Computed values

1. tetragonal In3Sn in P4/mmm, V_Sn^0, In-rich limit, 32-atom supercell: r²SCAN (remark: doubtful) defect formation enthalpy ΔH_f 0.2 eV
2. orthorhombic ordered Sn0.25Si0.75 in Pmmn: HSE06 calculated largest E_g near the Fermi energy 0.819 eV, calculated highest occupied to lowest unoccupied eigenvalue gap 0.819 eV
3. CoPtNi3 in R3m, (11-20) surface, 3.9 Å film: HSEsol density of states N(E) averaged over approximately E_F ± 0.2 eV 0.258 states/eV per atom, electron spin polarization in an energy window around E_F -1.11 %, maximum site-projected spin moment 2.259 Bohr magnetons
4. monoclinic Sn2SiS4 in Cm: HSE06 (remark: doubtful: the cells may differ in a second way, such as a distortion that only some of them made, so their differences needn't come from the stated change) directionally averaged hole effective mass (harmonic mean) 0.689 m_0
5. orthorhombic La3Pd3Ge in Imm2: SevenNet-l3i5 (machine-learned potential) cell volume per atom 25 Å³ per atom
6. A15 Nb3Rh, Zr_Nb, on 1 of 24 sublattice sites: r²SCAN density of states N(E) averaged over approximately E_F ± 0.4 eV 0.786 states/eV per atom
7. MgCoGa2 in P21/c, (010) surface, 3.6 Å film: r²SCAN calculated energy band gap 0.0 eV
8. monoclinic Ti3CuAl2 in P2/m, V_Al^0 (site 2 of 3), 24-atom supercell: LDA density of states N(E) averaged over approximately E_F ± 0.4 eV 1.073 states/eV per atom